{"formula": "reaction H2O* + O* → 2 OH* on Mo(110) precovered with 10.7 O per nm²", "case": "cell cross-section 1.12 nm^2", "xc": "RPBE//rev-vdW-DF2", "remark": "the layer has a lower arrangement that the search missed", "activation barrier for the back reaction starting from separately adsorbed products [eV]": 0.75, "transition-state destabilisation relative to the clean surface, both energies referenced to the gas (positive = less stable) [eV]": 0.68}